First-principles data

Task: estimate the RPBE result for fcc Al Σ5 (310)[001] symmetric tilt grain boundary with Mg segregant (0.99 at/nm² of solute) (remark: the same calculation in r2SCAN missed its lab check).
Answer: segregation energy from its most stable site in bulk Al (negative if bound) (most stable site) -0.49 eV